Simulation summary

r2SCAN run on Zn10LaSr(011) surface (Pmmm), outermost layer a half-occupied layer of Zn, subsurface 4 Zn and, on the other side, outermost layer a half-occupied layer of Zn, subsurface SrLaZn2 finished: mean surface energy = 1.10 J/m², mean tensile surface stress averaged over directions = 0.5 N/m
r2SCAN+rVV10 run on Ag2GeTe3(11-1) surface (Cc), outermost layer Ag, subsurface Ag and Te and, on the other side, outermost layer Te, subsurface Te and AgGe finished: mean surface energy = 0.41 J/m², mean tensile surface stress averaged over directions = 0.1 N/m
r2SCAN+rVV10 run on NaCl-type LaSe(111) surface, outermost layer Se, subsurface La and, on the other side, outermost layer La, subsurface Se finished: mean surface energy = 1.38 J/m², mean tensile surface stress averaged over directions = -0.1 N/m
r2SCAN run on stannite Cu2CdGeSe4 (I-42m), (110) surface, ending in Se over 2 Cu and, on the other side, ending in CdGeSe2 over Se finished: mean surface energy = 0.48 J/m², mean tensile surface stress averaged over directions = 0.5 N/m
r2SCAN run on Y5PdAl4 (P4/mmm), (001) surface, ending in Y over Pd and, on the other side, ending in Al over Y, Al, Y, Al, Y and Al finished: mean surface energy = 1.45 J/m², mean tensile surface stress averaged over directions = 0.7 N/m
r2SCAN+U run on TaFeBa2O6(100) surface (Fm-3m), outermost layer FeTaO4, subsurface Ba2O2 and, on the other side, outermost layer Ba2O2, subsurface FeTaO4 finished: mean surface energy = 1.21 J/m², filled surface states above valence top = 0.96 eV, mean tensile surface stress averaged over directions = 2.3 N/m
r2SCAN run on Y2RuIrGa (Imm2), (011) surface, ending in Ir over Y and, on the other side, ending in Ga over Ru finished: mean surface energy = 1.46 J/m², mean tensile surface stress averaged over directions = 0.8 N/m
r2SCAN run on ZnCaO2(110) surface (Pna21), outermost layer O, subsurface Ca and Ca and, on the other side, outermost layer Ca, subsurface O and Zn finished: mean surface energy = 0.98 J/m², filled surface states above valence top = 0.14 eV, empty surface states below conduction bottom = 0.20 eV, mean tensile surface stress averaged over directions = 0.8 N/m
r2SCAN run on CdCu2SiTeSe3(110) surface (Cm), outermost layer a half-occupied layer of Te, subsurface Cu and, on the other side, outermost layer a half-occupied layer of Te, subsurface Cd finished: mean surface energy = 0.48 J/m², empty surface states below conduction bottom = 0.23 eV, mean tensile surface stress averaged over directions = 0.5 N/m
r2SCAN run on ZnCuRhMg3Y3(0001) surface (P-6), outermost layer Mg3RhZn, subsurface Y3Cu and, on the other side, outermost layer Y3Cu, subsurface Mg3RhZn finished: mean surface energy = 1.18 J/m², mean tensile surface stress averaged over directions = 1.1 N/m
r2SCAN run on Rh3ScB(110) surface (Pm-3m), outermost layer ScRhB, subsurface 2 Rh and, on the other side, outermost layer 2 Rh, subsurface ScRhB finished: mean surface energy = 2.29 J/m², mean tensile surface stress averaged over directions = 1.3 N/m
r2SCAN run on Ti5Sc3N8(01-12) surface (R-3m), outermost layer Sc2Ti2N4, subsurface ScTi3N4 and, on the other side, outermost layer ScTi3N4, subsurface Sc2Ti2N4 finished: mean surface energy = 1.42 J/m², mean tensile surface stress averaged over directions = 3.6 N/m
r2SCAN run on NbCaO3(01-12) surface (R3c), outermost layer O, subsurface Ca and, on the other side, outermost layer O, subsurface Nb finished: mean surface energy = 1.22 J/m², mean tensile surface stress averaged over directions = 0.2 N/m
r2SCAN run on Heusler VFe2Si(100) surface, outermost layer 2 Fe, subsurface VSi and, on the other side, outermost layer VSi, subsurface 2 Fe finished: mean surface energy = 2.74 J/m², mean tensile surface stress averaged over directions = 3.3 N/m
r2SCAN run on AlGa2Co3(100) surface (P4/mmm), outermost layer 3 Co, subsurface Ga2Al and, on the other side, outermost layer Ga2Al, subsurface 3 Co finished: mean surface energy = 2.41 J/m², mean tensile surface stress averaged over directions = 2.6 N/m
r2SCAN run on CrPdTeO6(100) surface (P42nm), outermost layer 3 O, subsurface PdCrTe finished: mean surface energy = 1.12 J/m², mean tensile surface stress averaged over directions = 2.1 N/m